First-principles data

At the r²SCAN level, W substituting for Cu at the Σ5 (310)[001] symmetric tilt grain boundary in fcc Cu (one W atom per 0.20 nm² of boundary, pulled along its normal at 0 K with the lateral lattice held, 40-site bicrystal 3.6 Å across at its narrowest with boundaries 12 Å apart, strain counted from the clean bicrystal's length) shows a bond length of the Cu–Cu neighbors most stretched under load at peak stress of 3.19 Å, a R_void,max at the highest stress, to the nearest nuclear center of 2.2 Å and a maximum lateral displacement between neighbouring atoms at peak stress of 0.1 Å.